Calculated properties

[SCAN] SnSi3Ge4 (space group Cm, no. 8), Cm atomic arrangement with 46% mixed pairs (remark: doubtful: it includes the strain energy of another functional's geometry): relative energy taking the Cm atomic ordering with 42% unlike-species pairs as zero = -7.223 meV per atom
[SCAN] In3AlAs4 (space group Pm, no. 6) (remark: doubtful: it includes the strain energy of another functional's geometry): relative energy taking the Cm atomic ordering with 42% unlike-species pairs as zero = 5.159 meV per atom
[DFT (r2SCAN)] In3GaN4 (space group Cc, no. 9): relative energy taking the Cm atomic ordering with 42% unlike-species pairs as zero = -7.543 meV per atom